Simulation summary

MgCd2Pb3O6 (space group Imm2)
functional: rVV10
remark: doubtful: the gap is so narrow that the bands may be inverted
effective mass of electrons: 0.32 m_e

orthorhombic lanthanum lutetium oxide, Cl substituting for O (4-fold site), 8.33% Cl
functional: HSE06
remark: doubtful
net magnetic moment of the simulation cell (spin only): 0.500 Bohr magnetons
largest local magnetic moment (spin contribution): 0.070 Bohr magnetons

β-silicon nitride (0001), 5.9 Å film
functional: PBEsol
VBM depth below vacuum: 6.2 eV

monoclinic ordered Ge0.25Si0.75 (010) (space group P21/m), 5.8 Å film, hydrogen-capped
functional: RPBE
computed energy band gap: 2.1 eV